Simulation summary

formula  system  theory  remark  result
MoO2(NH2)* → MoO2* + NH2* on the Mo/N-terminated β-Mo2N(001) surface  -  RPBE//rev-vdW-DF2  this method puts whole depositions too far uphill  reaction energy with each species adsorbed separately 0.05 eV
Re(0001) with its terrace covered by 3.8 Cl per nm²  etch step *ReCl3 + *Cl → ReCl4(g) (the Re is an adatom, and takes Cl from the terrace), cell area 1.05 nm²  RPBE//r2SCAN+rVV10  not checked against measurements; the path was followed in a higher electronic state  energy change of the surface reaction up to the adsorbed products, without desorption 0.41 eV
decomposition of surface-bound W(CH2)(CH3) to surface-bound W(CH3) and CH2 on silicon-terminated tetragonal WSi2(112)  -  optB88-vdW//rev-vdW-DF2  this method puts whole depositions too far uphill; the surface itself rearranges  reaction energy with each species adsorbed separately 0.13 eV
porous OSG (SiCOH) with CH3/Si = 2/3 (Si27C18O45H54 cell)  reaction Si-O + HCl → Si-Cl + H-O of one molecule with one Si-O bond, one bond chosen for a low TS, 1.63 Å long, coordination 3 O + 1 C at the attacked Si and 2 Si at the leaving O, angle at that O 144°  rev-vdW-DF2 on r2SCAN+rVV10 geometries  the same calculation in r2SCAN+rVV10 missed its lab check on reaction energies; the glass is a bond-switching model  ΔE_r with respect to the isolated gas molecule and the empty glass host (exothermic if < 0) -0.05 eV
the reaction HI* + Br* → HBr* + I* on Mo(110) precovered with 6.2 Br per nm²  1.12 nm² cell  rev-vdW-DF2  not checked against measurements  reaction energy with each species adsorbed separately 0.01 eV
amorphous HfO2 film surface with an areal OH density of 6.7/nm²  reaction O-H* + RuCpEt(CO)2 → O-RuEt(CO)2* + CpH (RuCpEt(CO)2 = dicarbonyl(cyclopentadienyl)(ethyl)ruthenium), supercell area of 1.19 nm²  rev-vdW-DF2//r2SCAN+rVV10  not checked against measurements; one patch of a glass that a learned potential made  reaction energy before product desorption, relative to the separated reactants -0.10 eV; reaction energy from the separated reactants to the separated products 0.40 eV; ΔE_rxn (separated reactants → separated products, surface annealed) 0.23 eV; energy required to desorb the gaseous product 0.50 eV
reaction Me-amd* → CH3NC(CH3)NCH2* + H* on Al/Ni-terminated NiAl(110)  Me-amd: N,N'-dimethylacetamidinate  optB88-vdW//rev-vdW-DF2  not checked against measurements  reaction energy with each species adsorbed separately 0.39 eV
reaction of adsorbed SiCH3 with adsorbed H to form adsorbed CH4 and adsorbed Si on cobalt (0001)  -  r2SCAN+rVV10//rev-vdW-DF2  not checked against measurements  reaction energy with each species adsorbed separately 0.96 eV
reaction Mo(N(CH3)2)* + H* → Mo* + HN(CH3)2* on Si-terminated Mo3Si(110)  -  r2SCAN+rVV10//rev-vdW-DF2  this method puts whole depositions too far uphill  reaction energy with each species adsorbed separately 0.25 eV
SiOCH model surface of methylated a-SiO2 (2.8 Si-CH3/nm², 1.4 OH/nm²)  reaction O-[C3H9Si]* + Ru(acac)3 → O-Ru(acac)2* + [C3H9Si]acac (Ru(acac)3 = tris(acetylacetonato)ruthenium) at a full inhibitor layer of (dimethylamino)trimethylsilane (bound by SiMe3(NMe2) + H* → SiC3H9* + C2H7N; 0.7 per nm²), supercell area of 1.45 nm²  HSE06-D3(BJ)//r2SCAN+rVV10  not checked against measurements; one patch of a glass that a learned potential made; the slab may have a lower form  reaction energy before product desorption, relative to the separated reactants 1.00 eV; reaction energy from the separated reactants to the separated products 1.95 eV
reaction Rh(CH2CHCHCH2)(Cp)* + O* → Rh(CH2CHCCH2)(Cp)* + OH* on Rh(111)  -  rev-vdW-DF2  this method puts whole depositions too far uphill  reaction energy with each species adsorbed separately -0.34 eV
scission of surface-bound CHCNCH into surface-bound CHNC and CH on Ir(111)  -  r2SCAN+rVV10//rev-vdW-DF2  not checked against measurements  reaction energy with each species adsorbed separately -0.04 eV
the reaction Al(N(CH3)2)(acac)* → Al(acac)* + N(CH3)2* on Al/Sc-terminated Al3Sc(111)  acac: acetylacetonate  rev-vdW-DF2  this method puts whole depositions too far uphill  reaction energy with each species adsorbed separately 0.56 eV
step Si3H8* + I* → SiH3SiH2SiH2* + HI* on NbSi2(10-12) with Si termination  -  optB88-vdW//rev-vdW-DF2  not checked against measurements  reaction energy with each species adsorbed separately 0.83 eV
reaction between adsorbed CpTiCl3 and adsorbed AlH3 to form adsorbed CpTiCl2 and AlH3Cl on γ-TiAl(110) with Al termination  -  RPBE//rev-vdW-DF2  this method puts whole depositions too far uphill; may include the slab's own magnetism; a bond is so stretched that an adsorbate may be little more than its pieces  reaction energy with each species adsorbed separately -1.03 eV
non-crystalline AlN  reaction Al-N + H2O → Al-OH + H-N of one molecule with one Al-N bond, lowest among the bonds of this kind examined  r2SCAN+rVV10  this method missed its lab check on reaction energies; a learned potential made the glass; the search is unsure in glasses with a metal; the attacked bond doesn't fully break  ΔE_r with respect to the isolated gas molecule and the empty glass host (exothermic if < 0) -2.32 eV
reaction MeCpH* → (MeCp)* + H* on Si-terminated PtSi(011) (axes b < a < c)  MeCpH: 1-methylcyclopentadiene  RPBE//rev-vdW-DF2  not checked against measurements  reaction energy with each species adsorbed separately 0.09 eV
Si0.5Ge0.5(100)-(2×1) with one H per dimer atom  etch step H(g) → H (on its neighbour Si), with the surface's Ge-Si parted (the first reaction of H• near the Ge-Si dimer bond of (*Si)2(*SiH)GeH), initial bond lengths at one Si site: Si–H 1.49 Å, Si–Ge 2.38, 2.39, 2.44 Å, cell area 1.22 nm²  HSE06-D3(BJ)//r2SCAN+rVV10  not checked against measurements; one random arrangement of the alloy  reaction energy with the separated reactants as the zero of energy -1.12 eV
CHCHCHCHC* + O* → CCHCHCHC* + OH* step on the (0001) surface of Ru  -  RPBE//rev-vdW-DF2  not checked against measurements  reaction energy with each species adsorbed separately 0.25 eV
the reaction CuO(Me-amd)* → Cu(Me-amd)* + O* on Cu(111)  Me-amd: N,N'-dimethylacetamidinate  rev-vdW-DF2  this method puts whole depositions too far uphill  reaction energy with each species adsorbed separately 0.56 eV
amorphous Al2O3 film surface with an areal OH density of 7.2/nm²  reaction triazole* → triazole at a full inhibitor layer of 1,2,4-triazole (bound by triazole + OH* → C2H2N3* + H2O; 2.7 per nm²), supercell area of 1.11 nm²  optB88-vdW//r2SCAN+rVV10  r2SCAN+rVV10 missed its lab check on layers' densities and losses; one patch of a glass that a learned potential made; the slab has a lower form  reaction energy to the adsorbed products 0.64 eV; overall reaction energy to the desorbed, non-interacting products 1.95 eV; energy required to desorb the gaseous product 1.31 eV
Si3N4 (amorphous, 4.3 NH2/nm² and 4.3 NH/nm²) with the adsorbate from Mo(cht)(CO)3 → Mo(cht)(CO)2* + CO  reaction Mo(cht)(CO)2* + H2 → MoH(CO)2(cht·H)*, supercell area of 1.16 nm²  ωB97M-V//r2SCAN+rVV10  not checked against measurements; its edge-sharing tetrahedra may be unusually reactive; one patch of a glass that a learned potential made; the slab has a lower form  reaction energy before product desorption, relative to the separated reactants 0.23 eV
clean W(110) surface  reaction HfCpCl3 → Hf(C5H5)Cl2* + Cl* (HfCpCl3 = trichloro(cyclopentadienyl)hafnium) at a full inhibitor layer of bis(dimethylamino)dimethylsilane (bound by SiMe2(NMe2)2 → SiC4H12N* + C2H6N*; 1.3 per nm²), less one molecule per cell,, supercell area of 1.48 nm²  optB88-vdW//r2SCAN+rVV10  not checked against measurements  reaction energy before product desorption, relative to the separated reactants -2.41 eV
SiClF3* → SiF3* + Cl* on the Si/Ti-terminated C54-TiSi2(131) surface (lattice parameters a < b < c)  -  RPBE//rev-vdW-DF2  not checked against measurements  reaction energy with each species adsorbed separately -1.58 eV
reaction Al(Me-amd)I* → AlI* + Me-amd* on Al-terminated θ-CuAl2(001)  Me-amd: N,N'-dimethylacetamidinate  RPBE//rev-vdW-DF2  this method puts whole depositions too far uphill  reaction energy with each species adsorbed separately -0.12 eV
the reaction RuH2(PF3)4* + H* → RuH(PF3)4* + H2* on Al-terminated RuAl(100)  -  r2SCAN+rVV10//rev-vdW-DF2  this method puts whole depositions too far uphill  reaction energy with each species adsorbed separately -0.68 eV
Si22C22O33H66 model of organosilicate glass (SiCOH) with a methyl-to-silicon ratio of 1  reaction Si-CH3 + HCl → Si-Cl + CH4 of one molecule with one Si-CH3 bond, attack on Si bonded to 3 O and 1 C, cleaving one typical 1.84 Å bond to C that carries 3 H and 1 Si, at 110°, 111° and 112° to that bond  rev-vdW-DF2 on r2SCAN+rVV10 geometries  the same calculation in r2SCAN+rVV10 missed its lab check on reaction energies; the glass is a bond-switching model  energy of reaction (referenced to the free gas and pristine glass, with the byproduct desorbed to the gas phase, negative when favorable) -1.06 eV
non-crystalline La2Si2O7  reaction La-O + HF → La-F + H-O of one molecule with one La-O bond, single site chosen for a low-energy TS and product: bond length 2.36 Å, La under attack bound to 7 O, departing O bound to 3 La with angles of 109° and 110° to that bond  r2SCAN on r2SCAN+rVV10 geometries  the same calculation in r2SCAN+rVV10 missed its lab check on reaction energies; a learned potential made the glass; other bonds change too; the search is unsure in glasses with a metal; the molecule falls apart with no barrier; the attacked bond doesn't fully break  ΔE_r with respect to the isolated gas molecule and the empty glass host (exothermic if < 0) -2.47 eV
silicon-rich hydrogenated amorphous silicon nitride (SiN:H) with 13% H (modelled as Si52N56H16)  reaction Si-N + H2O → Si-OH + H-N of one molecule with one Si-N bond, at one 1.75 Å bond picked for a low transition state, with the attacked Si bonded to 3 N and 1 Si, and the leaving N to 1 H and 2 Si at angles of 109° and 123° to the bond  r2SCAN on r2SCAN+rVV10 geometries  the same calculation in r2SCAN+rVV10 missed its lab check on reaction energies; the glass is a bond-switching model; the attacked bond doesn't fully break  ΔE_r with respect to the isolated gas molecule and the empty glass host (exothermic if < 0) -0.91 eV
bare TiN(100)  reaction Si2Cl6 → SiCl3* + SiCl3*, 1.16 nm² cell  optB88-vdW//r2SCAN+rVV10  not checked against measurements  reaction energy to the adsorbed products relative to the separated reactants (annealed surface) -3.15 eV
amorphous TiO2 film surface with an areal OH density of 4.1/nm²  reaction HfCp(OMe)3 → Hf(C5H5)(OMe)2* + OMe* (HfCp(OMe)3 = (cyclopentadienyl)trimethoxohafnium), supercell area of 1.46 nm²  r2SCAN+rVV10  not checked against measurements; one patch of a glass that a learned potential made  reaction energy before product desorption, relative to the separated reactants -1.84 eV
hydroxylated m-ZrO2(-111) with 4.5 × 10¹⁴ bridging OH/cm²  reaction O-H* + MoOF4 → O-MoF4(OH)*, supercell area of 1.33 nm²  ωB97M-V//r2SCAN+rVV10  not checked against measurements; other bonds change too  reaction energy before product desorption, relative to the separated reactants -2.71 eV